DFT results

compound; space group; method; V/N [A^3/atom]
AsSe2; C2; r2SCAN+rVV10; 26.5